DFT results

* initially bare Cu(111), then modified (added Br: 1.5 per nm²), recoil ejection of Br from the surface, kick along the outward normal to the Br atom, which has 3 Br-Cu bonds to the surface and is outermost, 0.66 nm² cell at 0 K: r2SCAN+rVV10 on r2SCAN geometries (remark: the same calculation in r2SCAN missed its lab check on differences between elements' cohesive energies) frozen-atom removal energy (to take neutral Br far away with every atom frozen) 3.40 eV
* the gas-phase reaction Ni(acac)2 → Ni(acac)(CH3) + CH3C(O)CHCO, acac: acetylacetonate: transition-state theory on ωB97M-V//PBE0-D3(BJ) with Lindemann falloff (remark: this method missed its lab check on main-group rates; the saddle lies below the separated products; unsure, as CCSD(T) disagrees; spin-contaminated; a ground state's spin is unsure; a bond opens before this saddle, over an unknown barrier; the products need a change of spin) log10 of an upper bound on the rate constant in s⁻¹ (300 °C, in 100 Pa of N2) -6.0
* non-crystalline Nb2O5, one H2 molecule: PBE0-D3(BJ) on r2SCAN+rVV10 geometries (remark: not checked against measurements; a learned potential made the glass) barrier to permeation (highest point of the easiest path through the glass, relative to the free gas, median over 5 cells) 0.69 eV, barrier to diffusion (highest point of the easiest path through the glass, relative to the lowest site, median over 5 cells) 0.83 eV
* amorphous WO3 with 4.1 OH per nm² (a model of tungsten's native oxide), reaction O-[C5H13O2Si]* + Hf(NMe2)4 → O-Hf(NMe2)3* + [C5H13O2Si]NMe2 (Hf(NMe2)4 = tetrakis(dimethylamido)hafnium) at a full inhibitor layer of trimethoxy(propyl)silane (bound by Si(nPr)(OMe)3 + H* → SiC5H13O2* + CH4O; 2.0 per nm²), less one molecule per cell,, 1.46 nm² cell: rev-vdW-DF2//r2SCAN+rVV10 (remark: not checked against measurements; one patch of a glass that a learned potential made) reaction energy (from the separated reactants to the adsorbed products) -0.26 eV
* N on O's site in amorphous InGaZnO4, charge 0, with N bonded to Zn at 1.93 Å, Ga at 1.99 Å, In at 2.13 Å: r²SCAN (remark: a learned potential made the glass) Bader charge of that N -1.17 e
* Si0.5Ge0.5(100)-(2×1), with one Cl on each dimer atom, etch step (*Ge)(*Si)SiCl2 → the surface without it + SiCl2(g) (SiCl2 leaving; once the site has reacted with 1 HCl), periodic surface cell, 1.22 nm² in area: r2SCAN+rVV10 (remark: this method missed its lab check on barriers; a lower path may exist; includes the strain of a crowded layer; one random arrangement of the alloy; the saddle may be that of another motion) activation barrier 2.16 eV, overall barrier (largest rise from any state to a later one, desorption included) 2.89 eV
* Σ25 (430)[001] symmetric tilt grain boundary in rock-salt MgO: HSE06 (remark: not checked against measurements; may depend on the cell's size) grain boundary energy 1.515 J/m²
* gas-phase reaction Hf(NiPr2)4 → Hf(NiPr2)3 + NiPr2: a collision-limit estimate on ωB97M(2)//PBE0-D3(BJ) (remark: not checked against measurements; the functionals disagree widely) log10 of an upper bound on the high-pressure rate constant in s⁻¹ (200 °C) -18.6, log10 of an upper bound on the high-pressure rate constant in s⁻¹ (300 °C) -11.6, log10 of an upper bound on the high-pressure rate constant in s⁻¹ (400 °C) -6.7
* gas-phase EI fragmentation H2CN + e⁻ → [CH2]⁺ + N + 2e⁻, parent molecule: methaniminyl radical: CCSD(T)//ωB97X-D3(BJ) (remark: not checked against measurements) thermochemical threshold energy at 0 K 16.64 eV
* the gas-phase dissociation C5F12 → n-C4F9 + CF3, parent molecule: perfluoropentane: ωB97M-V//ωB97X-D3(BJ) (remark: not checked against measurements) bond dissociation energy at 0 K 3.94 eV
* Si (space group Fd-3m), ordered alloy formed by replacing 1 out of every 16 Si atoms with C, neutral Si15C supercell, space group F-43m, (111)[11-2] shear, all other stress components relaxed: r²SCAN volume change (at 1.4% shear strain) 0.0 %, volume change (at 3.5% shear strain) 0.0 %, volume change (at 7% shear strain) -0.1 %, volume change (at 10.5% shear strain) -0.4 %, volume change (at 14% shear strain) -0.7 %, volume change (at 17.5% shear strain) -1.2 %
* 4H-SiC, vacancy–vacancy defect pair (VC–VC), first defect on the hexagonal (h) and second on the cubic (k) C site, net magnetic moment 0 μB when the charge is +2 and 1 μB when it is +1: r²SCAN mass-weighted displacement ΔQ between the charge states (+2/+1) 1.49 amu^½ Å, largest displacement of an atom between the charge states (+2/+1) 0.19 Å
* HfO2 (hafnium oxide), knocked-on oxygen atom, monoclinic baddeleyite structure, axes a < b < c, β = 99°, bonded to 3 Hf, 192-atom cell at 0 K, kicked about 3° off the line of one of its bonds, towards that neighbour, 3° from pointing at a bonded neighbour, 68° from the c axis, on a line that passes 0.1 Å from the Hf atom 2.0 Å ahead, one trajectory after a recoil of 35.7 eV: r2SCAN molecular dynamics (remark: the pseudopotentials are a few % off in the closest collision) potential energy over the perfect crystal's (at 27.55 fs) 18.18 eV, potential energy over the perfect crystal's (at 42.14 fs) 18.68 eV, potential energy over the perfect crystal's (at 62.55 fs) 23.23 eV, potential energy over the perfect crystal's (at 94.24 fs) 22.32 eV, potential energy over the perfect crystal's (at 139.67 fs) 19.91 eV, potential energy over the perfect crystal's (at 210.29 fs) 15.81 eV
* amorphous In-Ga-Zn-O (In:Ga:Zn = 2:1:1), O atom (bonded to 1 In, 1 Ga and 1 Zn; to 2 In and 1 Zn without the defect; 2.48 Å from the defect) at an O vacancy holding one H (charge -1; as H on metal; the missing O was bonded to 1 In and 2 Ga; nearest metals Ga at 1.8 Å, In at 2.1 Å, Ga at 2.7 Å, In at 3.2 Å and Zn at 3.3 Å): r²SCAN (remark: not checked against measurements; a learned potential made the glass; it may ionize in a larger cell; metals trap two of the electrons, and in HSE06 such forms are almost never as stable as charge +1; includes a lasting rearrangement of the glass; without the cell's charged background, about 0.2 eV higher per unit of positive charge; with the core hole its sign may differ) initial-state O 1s binding-energy shift (relative to its element's mean in the defect-free film) 0.47 eV, initial-state O 1s binding-energy shift (relative to the same atom without the defect) 0.51 eV
* Pca21-phase Hf0.5Zr0.5O2 doped with 6.25% Gd and 3.12% Ti (cation-site basis) and containing 1.56% compensating O vacancies (O-site basis), zero external stress, single Zr15Hf14Gd2TiO63 SQS cell, lowest-lying free (unconstrained) switching path found, 32-f.u. cell: HSE06 on r2SCAN+rVV10 geometries (remark: 4f levels left out) computed band gap (at the transition state) 4.55 eV
* amorphous In-Ga-Zn-O (In:Ga:Zn = 3:2:1), O atom (bonded to 2 In and 1 Ga; 2.89 Å from the defect) at an O vacancy holding one H (charge +1; as H on metal; the missing O was bonded to 2 In, 1 Ga and 1 Zn; nearest metals Ga at 1.9 Å, Zn at 2.5 Å, In at 2.7 Å, In at 3.1 Å and In at 3.6 Å): LAK on r2SCAN geometries (remark: such values missed their lab check; a learned potential made the glass) quadrupole coupling C_Q of ¹⁷O 4.77 MHz